DFT results

* BeCdSiO4 [I-4], on the lattice of BeCdGeO4: DFT-PBEsol conduction-band effective mass 0.40 mₑ